DFT results

Sc4Ru2PdGa [R-3m], (11-20) surface, 11.4 Å film; DFT (PBEsol); calculated band-gap energy: 0.00 eV
Ca2AlCrF10 [P-1]; DFT (PBEsol); formation energy: -3.47 eV atom⁻¹
TiNi5Cu2 [I4/mmm], (100)-oriented surface, thickness t = 5.4 Å; DFT-LDA; E_vac − E_F: 4.66 eV
MgScNi, (001) film, ca. 8 Å thick, in the ordered crystal's own setting, outermost Mg sites occupied by Zn; DFT-LDA; E_vac − E_F: 3.80 eV